[MS1] tetragonal ordered Mg0.6Hg0.4Se (space group No. 119): direction-averaged hole mass mh (harmonic mean) = 0.385 m0
[MS-B86bl] C15 TaV2, Cd-on-vanadium substitution (Cd_V), 1 in 16 (remark: doubtful: it includes the strain energy of another functional's geometry): substitution energy = 1.20 eV
[PBEsol] orthorhombic Fe5 Ga1(100) surface (space group No. 65), 5.9 Å film: workfunction = 4.93 eV
[PBEsol] tetragonal Ag1 Ca1 La1 Mg1(110) surface (space group No. 99), 5.3 Å film: workfunction = 3.02 eV
[HSE06] orthorhombic Co1 P1 S1(110) surface (space group No. 31), 13.3 Å film: ionisation energy = 5.59 eV
[HSE06] Cu2Al3 (space group P-3m1), Zr substituting for Cu, 1 in 18: substitution energy = 1.43 eV
[HISS] cubic Pd7 Ru1 (space group No. 225), Ni-on-Ru substitution (Ni_Ru), 1 in 4: average DOS within approximately ±0.4 eV of the Fermi level = 0.980 states/eV per atom
[DD-r2SCANH] HfNb3O6 (space group R-3), As substituting for O (3-fold site), 1 in 24: calculated energy gap between occupied and unoccupied states = 1.260 eV, total magnetic moment per cell = 1 μ_B, highest spin magnetic moment among all atomic sites = 0.218 μ_B
[r2SCAN+D3(BJ)] monoclinic O3 V1 (space group No. 12): a = 11.61 Å, b = 3.590 Å, cell length c = 10.62 Å, ∠(a, c) of the conventional cell = 93.91 deg
[HSE06] Mn2FeCo (space group I4/mmm), (100) surface, 3.4 Å film: average DOS within approximately ±0.2 eV of the Fermi level = 0.232 states/eV per atom, spin polarization P close to the Fermi level = 4.23 %, highest spin magnetic moment among all atomic sites = 4.035 μ_B
[HSE06+D3] InSiTe3 (space group C2/m), sheet, 1 layer: cleavage energy Ecl = 0.19 J m-2
[r2SCAN] tetragonal C5 Ta2 V1 W2(110) surface (space group No. 139), 8.7 Å film: mean distance to the closest neighbouring atom = 2.083 Å, film thickness (nucleus to nucleus) = 6.749 Å, min. internuclear distance = 2.008 Å
[M06] monoclinic K2 Li2 O4 Pb1 (space group No. 12): calculated largest Eg near the Fermi energy = 3.945 eV, calculated energy gap between occupied and unoccupied states = 3.945 eV
[SevenNet-l3i5 (machine-learned potential)] MnPt4Ni5 (space group P4/m): second-order elastic constant C44 = 97.61 GPa, Poisson's ratio (Voigt–Reuss–Hill average) = 0.313, isotropic aggregate VP = 4.097 km s⁻¹, polycrystalline shear wave velocity = 2.138 km s⁻¹, θD^el = 301.9 K
[r2SCAN] rhombohedral Ca1 Sb1(11-20) surface (space group No. 160), 7.2 Å film: CBM depth below vacuum = 3.79 eV
[r2SCAN] tetragonal Bi1 Cs1 Sr1 (space group No. 129), K-on-Sr substitution (K_Sr), 1 in 8: highest spin magnetic moment among all atomic sites = 0.092 μ_B